Computed values

Experiment gives unstrained Bi2SiO5 (orthorhombic, Cmc21) a static permittivity of 30. When orthorhombic bismuth metasilicate in Cmc21 (+2.4% [001]/[010] shear strain) is calculated with GGA-PBEsol, the static permittivity is 31. We ran GGA-PBEsol on Ca4BiSeSI in I-4m2 (remark: doubtful) and found that its static permittivity is 23. When Mg2CdZn2Se5 in R3m (+1.5% biaxial strain parallel to (0001), zero out-of-plane strain) is calculated with r²SCAN, the static permittivity is 9. We ran r²SCAN on CdN6 in C2 (+1.2% uniaxial strain along [100]) and found that its static permittivity is 8. We ran GGA-PBEsol on RbMg4As3 in P4/mmm (remark: doubtful) and found that its static permittivity is 15. When PInO3 in Cmc21 is calculated with GGA-PBEsol, the static permittivity is 12. When LiHfPtAl in F-43m is calculated with GGA-PBEsol, the static permittivity is 24. We ran GGA-PBEsol on CsBrF2 in R-3m (+1.5% biaxial strain parallel to (0001), zero out-of-plane strain) and found that its static permittivity is 9. In the lab, AgGaS2 (I-42d) shows a static permittivity of 8.37 (chalcopyrite). We ran GGA-PBEsol on chalcopyrite silver gallium disulfide (remark: doubtful) and found that its static permittivity is 10. As measured, CaSiO3 (wollastonite, P-1) has a static permittivity of 6 (at 10 kHz). When CaSiO3 (monocalcium silicate) in P212121 is calculated with r²SCAN, the static permittivity is 8. When SrThCl6 in R-3 (+0.75% [11-20]/[0001] shear strain) is calculated with r²SCAN, the static permittivity is 7. We ran r²SCAN on CsAuCdSe2 in Cmme and found that its static permittivity is 10. We ran r²SCAN on Cs2K2SSe in R3m and found that its static permittivity is 7. We ran GGA-PBEsol on zircon lutetium vanadate (uniaxial strain ε = +2.4% along [001]) and found that its static permittivity is 14. When Ba3Hf2SnO9 in P-3m1 is calculated with GGA-PBEsol (remark: doubtful: two programs disagree under PBEsol), the static permittivity is 31. We ran r²SCAN on Ag3TlTiS4 in P-43m and found that its static permittivity is 9. When LiCaCoH6 in F-43m (+1% (110) biaxial strain) is calculated with r²SCAN, the static permittivity is 13. We ran GGA-PBEsol on Ga2Te5 (digallium pentatelluride) in I4/m (+3.6% [001]/[110] shear strain) (remark: doubtful) and found that its static permittivity is 25. We ran r²SCAN on SrZrF6 in Cmme (on the lattice of BaZrF6) and found that its static permittivity is 15. When Rb3NaAuICl2 in Pm is calculated with GGA-PBEsol, the static permittivity is 8. When Na3LiH4S4 in P1 (in the Na3LiH4Se4 lattice) is calculated with r²SCAN, the static permittivity is 5. We ran r²SCAN on BaSrPt2O6 in Amm2 (on the lattice of BaCaPt2O6) (remark: doubtful) and found that its static permittivity is 12. We ran GGA-PBEsol on Cu2Al2Se3S in C2 (remark: doubtful) and found that its static permittivity is 10. When Fr2NbOF5 in I4mm is calculated with r²SCAN, the static permittivity is 6. When B1 magnesium selenide (+3% (110) biaxial strain) is calculated with GGA-PBEsol, the static permittivity is 22. When Ca2SnPb3Te6 in C2 is calculated with GGA-PBEsol (remark: doubtful: it relaxed to a cell whose proportions differ from the given one's by over 8%), the static permittivity is 65. Experimentally, unstrained Bi2O3 (P21/c) has a static permittivity of 18.2 (298 K, at 2 MHz). When α-bismuth sesquioxide (+0.8% (001) biaxial strain) is calculated with GGA-PBEsol, the static permittivity is 34. When Na3HF2 in Immm (uniaxial strain ∥ [001]: +1.6%, transverse dimensions constant) is calculated with GGA-PBEsol, the static permittivity is 7. When ScGaAl2O6 in R3m is calculated with GGA-PBEsol, the static permittivity is 17. When ZnSiN2 (zinc silicon nitride) in R3m (in the ZnGeN2 lattice) is calculated with r²SCAN (remark: doubtful), the static permittivity is 12. We ran GGA-PBEsol on Zn3HgS3Se in Amm2 (remark: doubtful) and found that its static permittivity is 12. When CsRb4Cl5 in Immm is calculated with GGA-PBEsol, the static permittivity is 6.